Computed values

formula & symmetry & functional & theoretical density [g/cm^3] & nearest-neighbor distance averaged over all atoms [Å] & expt. \\
\hline
AlHf & No. 123 & PBEsol & 9.335 & 2.948 & AlHf (Bf type, Cmcm): density = 9.07 g/cm³ (powder, X-ray density from cell) \\